Computed values

| Compound | Space group | System | Method | Remark | Result | experimental value |
|---|---|---|---|---|---|---|
| BeSiP2 | I-42d | temperature: 300 | Boltzmann equation in PET-MAD, on a structure that the potential relaxed and DFT didn't | - | mean lattice thermal conductivity at 300 K by the Boltzmann equation in a learned potential 127.00 W/(m K); lattice thermal conductivity in its best direction at 300 K by the Boltzmann equation in a learned potential 130.22 W/(m K); lattice thermal conductivity in its worst direction at 300 K by the Boltzmann equation in a learned potential 120.56 W/(m K); ratio of the best direction's lattice thermal conductivity to the worst's at 300 K by the Boltzmann equation in a learned potential 1.08; mean lattice thermal conductivity with one isotope of each element at 300 K by the Boltzmann equation in a learned potential 129.22 W/(m K); mean width of the phonons, as a share of their frequency, at 300 K by the Boltzmann equation in a learned potential 0.25 % | - |
| WTe | P63/m | (10-10) surface | r2SCAN+rVV10 | - | surface energy 0.18 J/m2 | - |
| AlGe2Si2As(10-12) slab | P3m1 | - | r²SCAN | may be polar | surface energy 1.26 J/m2 | - |
| RbAgCdTe2 | I-4m2 | - | HSE06+D3 | - | volume 30.0 Å³/atom | - |
| RbLaIn4I8 | P1 | - | r2SCAN+rVV10 | - | calculated band gap 2.18 eV | - |
| GaAl2C | P3m1 | - | r²SCAN | - | bulk modulus 115 GPa | - |
| ordered W0.5Mo0.5O2 | I4_1md | temperature: 300 | Boltzmann equation in r2SCAN+U | without scattering by spins | mean lattice thermal conductivity in r2SCAN+U at 300 K 26.9 W/(m K); lattice thermal conductivity in its worst direction at 300 K by the Boltzmann equation in r2SCAN+U 25.42 W/(m K); ratio of the best direction's lattice thermal conductivity to the worst's at 300 K by the Boltzmann equation in r2SCAN+U 1.18 | - |
| TlCoPO4 | P2_1 | temperature: 300 | Boltzmann equation in r2SCAN+U | - | mean width of the phonons, as a share of their frequency, in r2SCAN+U at 300 K 7.5 %; share of the lattice thermal conductivity that is tunnelling between modes in r2SCAN+U at 300 K 56 % | - |
| Hf2GaC | P6_3/mmc | - | phonons alone in r2SCAN, at 300 K | - | mean free path of electrons at 300 K in r2SCAN 9.8 nm | - |
| aluminum arsenite | R-3 | - | r²SCAN | - | volume 13.1 Å³/atom | - |
| rhombohedral potassium niobium oxide | - | - | r²SCAN | - | largest coupling of a longitudinal thickness vibration 56.2 %; largest longitudinal piezoelectric stress coefficient 7.37 C/m²; largest transverse coefficient e31,f of a clamped film 14.82 C/m²; largest longitudinal piezoelectric voltage coefficient 114.0 mV m/N; largest harvesting figure e31,f²/ε 135.8 GPa; hydrostatic piezoelectric coefficient 21.5 pC/N | - |
| AlMoF6 | P2_1/c | - | r2SCAN+U+rVV10 | - | shear modulus 38 GPa; Young's modulus 86 GPa | - |
| RhIrSe3 | P2_1/c | - | r2SCAN+rVV10 | - | volume 18.2 Å³/atom | - |
| NiAs-type nickel antimonide | - | - | r²SCAN | - | density 8.75 g/cm³; energy above competing phases -76 meV/atom; cohesive energy 3.85 eV/atom; states at Fermi level 0.43 per eV per atom | density = 8.74 g/cm³ (breithauptite, X-ray density) |
| BaInO | P4/mmm | - | r²SCAN | - | shear modulus 25 GPa; Young's modulus 66 GPa | - |
| lithium vanadium disulfide | R-3m | - | r2SCAN+rVV10 with independent particles and HSE06's gap, at long wavelengths | - | long-wave birefringence by independent particles 1.105; long-wave refractive index by independent particles 3.17 | - |
| CaGe | Pnma | - | r²SCAN | - | density 3.80 g/cm³; energy above competing phases 16 meV/atom; cohesive energy 3.72 eV/atom; states at Fermi level 0.31 per eV per atom | - |
| Ba3PbTe4 | Cmcm | - | r2SCAN+rVV10 | - | density 5.72 g/cm³; energy above competing phases 29 meV/atom; cohesive energy 4.15 eV/atom | - |
| Cs7AgPb8 | Pa-3 | - | HSE | - | calculated band gap 1.05 eV | - |
| AuAsI | P-1 | - | r2SCAN+rVV10 | - | formation energy -0.06 eV/atom | - |
| Ge4O7F | Imm2 | - | r²SCAN | - | bulk modulus 197 GPa | - |
| CsInGe2Br6 | R3 | - | r2SCAN+rVV10 | - | calculated least direct gap 1.18 eV | - |
| TlYS4 | I4/mcm | (001) surface | r2SCAN+rVV10 | - | surface energy 0.30 J/m2 | - |
| ErCoB4 | Pbam | - | r²SCAN | - | shear modulus 184 GPa; Young's modulus 425 GPa | - |
| CoGaAl2 | Cmcm | - | r²SCAN | - | shear modulus 72 GPa; Young's modulus 179 GPa | - |
| ScAl7P8 | P-4m2 | - | r2SCANh | - | magnetic moment 0.00 μB/atom | - |
| Sc12Ti5N18(03-1) slab | P-1 | - | r²SCAN | - | surface energy 1.36 J/m2 | - |
| Th3As4(111) slab | P4/nmm | - | r²SCAN | - | work function 3.20 eV | - |
| Zr10Sn3Te3 | P-62m | nonmagnetic calculation | r2SCAN+rVV10 | - | density 7.62 g/cm³; cohesive energy 5.52 eV/atom; states at Fermi level 0.633 per eV per atom | - |
| K12WO6 | R-3 | - | r²SCAN | - | density 1.80 g/cm³; energy above competing phases 55 meV/atom; cohesive energy 3.10 eV/atom; states at Fermi level 0.29 per eV per atom | - |
| Ba11AlAs9 | Iba2 | - | r2SCAN+rVV10 | - | volume 33.3 Å³/atom | - |
| BaAc2ZnTe5 | I4/mcm | temperature: 300 | Boltzmann equation in r2SCAN | - | mean width of the phonons, as a share of their frequency, at 300 K by the Boltzmann equation in r2SCAN 8.15 % | - |